r2SCAN run on Al2In2GaN5 (R-3m) (remark: without LO-TO splitting) finished: highest Γ-point phonon frequency = 722 1/cm
HSE06 run on HfCuGe (P4/nmm) finished: theoretical band gap = 0.00 eV
AM05 run on CuPSe (Pnma) finished: mean density of states in a window of roughly ±0.4 eV centred on EF = 0.205 states/eV per atom
r2SCAN run on Zr3IrAu2Zn3 (P-62m) (remark: doubtful: the average over energy may be far from the value at the Fermi level itself, and can even change the other way) finished: mean density of states in a window of roughly ±0.2 eV centred on EF = 0.583 states/eV per atom
PET-MAD-S 1.6 (machine-learned potential) run on Au3Pt (I4/mmm) finished: atomic volume = 17.2 Å3/atom
r2SCAN run on Cs2Ca2AsP (P4mm) (remark: doubtful: two programs disagree under PBEsol) finished: hole effective mass mh* harmonically averaged over directions = 1.204 m0
MVS run on CsIrTe2 (R-3m) finished: theoretical min. direct gap = 1.688 eV
rVV10 run on ordered In2Se2.5S0.5 (Cm), +2.4% [010] uniaxial strain, lateral dimensions fixed (remark: without LO-TO splitting) finished: highest Γ-point phonon frequency = 257 1/cm
PBEsol+D3 run on LiSrSb (P-6m2) (remark: doubtful: the gap is so narrow that the bands may be inverted) finished: hole effective mass mh* harmonically averaged over directions = 0.396 m0
LDA run on CaLaAuGa (F-43m) finished: ΔHf = -0.67 eV/atom
HSE06 run on ordered Cd0.4Zn0.6Se (Imm2) (remark: doubtful: it includes the strain energy of another functional's geometry) finished: ΔHf = -0.82 eV/atom
MACE-MPA-0 (machine-learned potential) run on BaH4O2BrCl (Cm) finished: atomic volume = 22.8 Å3/atom
MS0 run on GaAl2N2P (Cm), +2.4% isotropic strain within the (100) plane finished: theoretical band gap = 1.00 eV
HSE06 run on HgMg3Se3Te (P3m1), -1.2% biaxial strain in the (11-20) plane (remark: without LO-TO splitting) finished: highest Γ-point phonon frequency = 295 1/cm
HSE12 run on BaSrCu4 (P6/mmm) finished: mean density of states in a window of roughly ±0.2 eV centred on EF = 0.301 states/eV per atom
PET-OMat-S (machine-learned potential) run on Ga2AlPN2 (P3m1) finished: bulk elastic modulus = 115 GPa
PBEsol run on TaNbO2I6 (Cm) (remark: doubtful: it includes the strain energy of another functional's geometry) finished: ΔHf = -1.34 eV/atom
r2SCAN-L run on WTiSe3Te (P3m1), -3% biaxial strain in the (0001) plane finished: theoretical band gap = 0.00 eV
rMS-RPBEl run on Ti2Sn (P6_3/mmc) finished: mean density of states in a window of roughly ±0.2 eV centred on EF = 0.537 states/eV per atom
r2SCAN+D4 run on K2InCl5 (C2) finished: static k value = 4.5
PET-OMAD-S (machine-learned potential) run on ordered In0.25Al0.75N (P3m1), pressurized to 4 GPa finished: atomic volume = 11.4 Å3/atom
SCAN+rVV10 run on PtNiTe4 (C2/m) (remark: doubtful: it includes the strain energy of another functional's geometry) finished: ΔHf = -0.38 eV/atom
r2SCAN run on ordered Sn0.125Si0.875 (R3m), -2% isotropic strain within the (0001) plane finished: theoretical band gap = 0.00 eV
r2SCAN run on Ca2ZnSSe2 (Cmc2_1) finished: ΔHf = -1.73 eV/atom